HfZr6In5 (space group P2/m) by r2SCAN meta-GGA => ⟨q_Bader⟩(Hf) 0.24 e, ⟨q_Bader⟩(Zr) 0.78 e, ⟨q_Bader⟩(In) -0.99 e
SrHf2S4 (space group Cmcm) by r2SCAN meta-GGA => ⟨q_Bader⟩(Sr) 1.53 e, ⟨q_Bader⟩(Hf) 1.99 e, ⟨q_Bader⟩(S) -1.38 e
Ni2PtCu (space group I4/mmm) by r2SCAN meta-GGA => ⟨q_Bader⟩(Ni) 0.22 e, ⟨q_Bader⟩(Pt) -0.66 e, ⟨q_Bader⟩(Cu) 0.22 e
Zn2MnSbO6 (space group P21/m) by r2SCAN+U => ⟨q_Bader⟩(Zn) 1.36 e, ⟨q_Bader⟩(Mn) 1.87 e, ⟨q_Bader⟩(Sb) 3.04 e, ⟨q_Bader⟩(O) -1.27 e
MgCr7(SO4)12 (space group P1) by r2SCAN+U => ⟨q_Bader⟩(Mg) 1.80 e, ⟨q_Bader⟩(Cr) 2.05 e, ⟨q_Bader⟩(S) 4.14 e, ⟨q_Bader⟩(O) -1.37 e
Ba12InC18H4 (space group C2/m) by r2SCAN+rVV10 => ⟨q_Bader⟩(Ba) 1.40 e, ⟨q_Bader⟩(In) -1.23 e, ⟨q_Bader⟩(C) -0.71 e, ⟨q_Bader⟩(H) -0.72 e
Sr2Rh4GeAs3 (space group P-4m2) by r2SCAN meta-GGA => ⟨q_Bader⟩(Sr) 1.39 e, ⟨q_Bader⟩(Rh) -0.51 e, ⟨q_Bader⟩(Ge) 0.17 e, ⟨q_Bader⟩(As) -0.31 e
Sc2MgZr5 (space group Amm2) by r2SCAN meta-GGA => ⟨q_Bader⟩(Sc) 1.12 e, ⟨q_Bader⟩(Mg) 1.31 e, ⟨q_Bader⟩(Zr) -0.71 e